r2SCAN+rVV10 gives Cs₃AgSn₄ [Pmmn] a net spin moment of 0.00 μ_B/atom.
GGA-PBEsol predicts that LaPt₂Al₂(001) surface [P4/nmm] has an E_surf of 1.43 J m-2.
r²SCAN gives Sr2LaAu3 [Cmmm] an atomic volume of 27.3 Å^3/atom.
r²SCAN gives Hf3NbO [Pm-3m] a specific surface energy of the easiest face in its most favourable termination of 1.61 J m-2 and a WF of the most easily formed facet in its most stable termination of 3.19 eV.
HSE06 predicts that LiInSnSe₄ [I4̄] has a theoretical Eg^dir of 2.30 eV and a theoretical Eg (with SOC) of 2.19 eV.
r²SCAN gives CeNiPb [Pnma] a maximum atomic magnetic moment μ_max of 0.92 μ_B, a saturation magnetic polarisation Js of 0.00 T, an absolute DOS spin polarization at EF of 0.00 % and an energy advantage of parallel spin alignment over the best alternative arrangement of -4.2 meV per magnetic atom.
r²SCAN predicts that Ga₂AsS [P4/mmm] has an E_f of -0.31 eV/atom.
HSE06 predicts that SrCa₃O₄ [Pm3̄m] has an atomic volume of 14.7 Å^3/atom.
r2SCAN+rVV10 gives SrAu₃In₃ [Pmmn] a theoretical E_gap of 0.00 eV.
r2SCAN+rVV10 gives iridarsenite (IrAs₂) a density ρ of 10.83 g cm⁻³, a ΔE vs. competing phases of -123 meV per atom and a cohesion energy of 5.13 eV/atom. Experimentally, it has a density of 10.92 g/cm³ (arsenopyrite, 298 K).
r²SCAN gives La3Pd4 [R-3] an atomic volume of 23.5 Å^3/atom.
r²SCAN gives the (0001) surface of Sr2Rh3Zn [R-3m] an E_surf of 1.02 J m-2.
the study of adsorption in HSE06 (starting from r2SCAN+rVV10's structures) gives KSnSb(101̄0) surface [P6₃mc] a CO adsorption energy (HSE06) of -0.12 eV.
r²SCAN predicts that Cd2PbAs4 [Pnma] has a bulk modulus B of 43 GPa.
r2SCAN+rVV10 predicts that InBr [Cmcm] has a net spin moment of 0.00 μ_B/atom.
HSE06 with spin-orbit coupling where it matters, at 300 K predicts that In₆TeO₁₂ [R3̄] has a density of states effective mass for electrons mde with the HSE06 hybrid functional of 0.23 m_e.
r²SCAN gives an oxygen interstitial in MnP-type NiSi (remark: with the framework broken) a binding energy of an extra oxygen atom to the host lattice of 0.12 eV.
RPBE gives tetragonal TaNi₃(112) surface a DFT (RPBE) adsorption energy for O* of -0.906 eV, an adsorption energy of OOH calculated with the RPBE functional of 2.46 eV and a DFT-RPBE adsorption energy of atomic oxygen minus that of OOH of -3.37 eV.
r²SCAN predicts that Mg₃ScO₄ [Pm3̄m] has a density ρ of 3.77 g cm⁻³, a ΔE vs. competing phases of 230 meV per atom, a cohesion energy of 5.40 eV/atom and a total DOS at the Fermi energy of 0.26 per eV per atom.
r²SCAN gives MnFe₈(110) surface [I4/mmm] an E_surf of 2.31 J m-2.
r2SCAN+rVV10 predicts that IrSn₃S [P4/nmm] has an atomic volume of 22.3 Å^3/atom.
RPBE gives the (100) surface of Pd3Te4 [C2/m] an E_surf of 0.15 J m-2.
r²SCAN gives Ga₁₆Te₈Se₃₁S(100) surface [Cm] an E_surf of 0.24 J m-2.
r²SCAN gives Ca2AuZn5 [Cmcm] a net spin moment of 0.00 μ_B/atom.
r²SCAN gives a fluorine interstitial in YHf₃N₄ [P6₃/mmc] a binding energy of an extra fluorine atom to the host lattice of 2.43 eV, an effective volume of one added fluorine atom of 11.0 Å^3 and a ΔM_tot of the cell on adding one F atom of 0.00 μ_B.
r²SCAN gives 4H-Ag an E_f of 0.00 eV/atom.
r2SCAN+U+rVV10 gives FeTiO3 [P-1] an E_f of -2.60 eV/atom. Experimentally, FeTiO3 (R-3) has a formation enthalpy of -1246.4 kJ/mol (298 K).
r²SCAN predicts that Mn₅ZnGa₄ [P4/mmm] has a bulk modulus B of 92 GPa.
GGA-PBEsol predicts that B2 CoGa [Pm3̄m] has a theoretical E_gap of 0.00 eV.
r²SCAN gives Mn2Ni [Pnma] a lowest energy change on exchanging the positions of two dissimilar atoms of 0.56 eV.
r²SCAN gives SrCa₂P₂ [P3̄m1] a net spin moment of 0.00 μ_B/atom.
HSE06 predicts that LiTa3O8 [P21/c] has a net spin moment of 0.00 μ_B/atom.